Simulation summary

Crystal  Symmetry  Functional  Result
Cd2SrAs2  P-3m1  DFT-HSE06  volume 26 Å³/atom
MoNi$_2$P$_2$  P$\bar{3}$m1  DFT-HSE06  lowest optical phonon at the zone centre (negative if imaginary) 149.4 cm⁻¹